Calculated properties

* Pca21 HfO2(210) on P63mc GaN(11-20): r2SCAN+rVV10 with HSE06 band edges valence-band offset (HfO₂ minus GaN) -1.79 eV, conduction-band offset (HfO₂ minus GaN) 1.05 eV [observed: the interface of GaN with HfO2: valence band offset 0.3 eV (in size), conduction band offset 1 eV (HfO2's edge is the higher, plasma-enhanced ALD film, in situ XPS/UPS)]
* P-3m1 MgBr2(0001) on F-43m CdTe(110): r2SCAN+rVV10 with HSE06 band edges valence-band offset (MgBr₂ minus CdTe) -2.48 eV, conduction-band offset (MgBr₂ minus CdTe) 1.69 eV
* Nb₂LuK₂CsO₈ in P3̄, #147: DFT-r2SCAN D_calc 4.61 g/cm3, decomposition energy (negative if stable) 11 meV/atom, E_coh 5.87 eV per atom
* Im-3m Fe(110) on F-43m GaN(110), fit 2: r2SCAN+rVV10 shortest film–substrate distance 1.90 angstrom, interface dipole potential step ΔV 0.780 eV
* P42/mnm TiO2(100) on P21212 As2SO6(001): r2SCAN+rVV10 work of separation W_sep 0.375 J m⁻², shortest film–substrate distance 2.25 angstrom, interface dipole potential step ΔV 0.892 eV
* P-3m1 MgCl2(0001) on P-3m1 ZrS2(0001): r2SCAN+rVV10 work of separation W_sep 0.235 J m⁻², shortest film–substrate distance 3.67 angstrom, interface dipole potential step ΔV -0.0588 eV
* Pm-3m TiIr3(110) on P42/mnm SnO2(100), fit 2: r2SCAN+rVV10 shortest film–substrate distance 1.92 angstrom, interface dipole potential step ΔV -1.77 eV
* ZnOsHf₂ in P4/mmm, #123: DFT-r2SCAN decomposition energy (negative if stable) -1 meV/atom, total DOS at the Fermi energy 0.13 per eV per atom
* Sc6Ni3Bi4 in P-4m2: r2SCAN+rVV10 formation enthalpy -0.61 eV per atom
* GaP(110) on top of ilmenite-type CaSnO₃(011̄2): r2SCAN+rVV10 work of separation W_sep 1.23 J m⁻², shortest film–substrate distance 1.91 angstrom, interface dipole potential step ΔV 1.76 eV
* WTaTiGeC₂ in P6₃mc, #186: DFT-r2SCAN shear modulus 114 GPa, Young modulus 294 GPa
* GaP(110) on a SiC₂N₄(110) substrate: r2SCAN+rVV10 with HSE06 band edges valence-band offset (GaP minus SiC₂N₄) 1.78 eV, conduction-band offset (GaP minus SiC₂N₄) -1.57 eV
* Fm-3m LiI(100) on P63/mmc SrCuAs(10-10): r2SCAN+rVV10 work of separation W_sep 0.531 J m⁻², shortest film–substrate distance 2.65 angstrom, interface dipole potential step ΔV -0.651 eV
* LaZn₅(101̄0) on top of CdF₂(111): r2SCAN+rVV10 (remark: this method failed a lab check: work of separation) work of separation W_sep 1.92 J m⁻²
* AgAlTe₂(101) on a GeSe(001) substrate: r2SCAN+rVV10 with HSE06 band edges valence-band offset (AgAlTe₂ minus GeSe) -0.368 eV, conduction-band offset (AgAlTe₂ minus GeSe) 0.262 eV
* MgCl₂(0001) on top of CsICl₂(011̄2): r2SCAN+rVV10 work of separation W_sep 0.116 J m⁻², shortest film–substrate distance 3.43 angstrom, interface dipole potential step ΔV -0.0819 eV
* Mg2Pd8P in P4/mmm, (100) surface: DFT-r2SCAN surface energy σ 1.56 J m⁻²
* FeNi₃(110) on top of CaO(100), coincidence cell 2: r2SCAN+rVV10 (remark: this method failed a lab check: work of separation) work of separation W_sep 1.89 J m⁻²
* SnO₂(100) on top of Bi₂MgO₆(100): r2SCAN+rVV10 work of separation W_sep 2.96 J m⁻², shortest film–substrate distance 2.03 angstrom, interface dipole potential step ΔV 0.360 eV
* Au(111) on top of GaP(111)B: r2SCAN+rVV10 shortest film–substrate distance 2.37 angstrom, interface dipole potential step ΔV -0.442 eV
* PbTe(100) on a CdTe(100) substrate: r2SCAN+rVV10 with HSE06 band edges valence-band offset (PbTe minus CdTe) 0.0806 eV, conduction-band offset (PbTe minus CdTe) -0.825 eV [observed: the interface of PbTe with CdTe: valence band offset 0.135 eV (in size, (111) face, PbTe on CdTe(111)B, photoemission), conduction band offset 1.145 eV (in size, (111) face, PbTe on CdTe(111)B, photoemission)]
* 2D heterostructure WSSe/MoTe₂: r2SCAN+rVV10 with HSE06 band edges (remark: this method failed a lab check: barrier for holes) valence-band offset (MoTe₂ minus WSSe) 0.160 eV
* Ti₃Ga₄O₁₂ in C2/m, #12, partner: Cu(001): r2SCAN+rVV10 adhesion energy per unit area on Cu(001) calculated with r2SCAN+rVV10 0.92 J m⁻², wetting ratio with the copper (001) surface calculated using r2SCAN with the rVV10 van der Waals correction 0.22
* Fm-3m NdSe(100) on Pbca ZnSb(010): r2SCAN+rVV10 shortest film–substrate distance 2.66 angstrom, interface dipole potential step ΔV -1.29 eV